Calculated properties

Within AM05, NiAs-type NbS (P63/mmc) is found to have a density of states within about 0.2 eV of the Fermi level of 0.653 states/eV per atom, a mean Fermi velocity of 5.438 10⁵ m/s, a shear modulus (Hill average) of 111.9 GPa, a Young's modulus (Hill average) of 284.0 GPa, an elastic constant C11 of 284.7 GPa and an elastic constant C12 of 151.0 GPa.

Within HISS, Mn₂Fe₃Pd₂Ni₃ (P4/mmm) (fixed Mn₂Fe₃Co₂Ni₃ cell) is found to have a density of states within about 0.2 eV of the Fermi level of 0.286 states/eV per atom, a spin polarisation near the Fermi level of -36.14 % and a largest spin moment on one atom of 3.881 μB.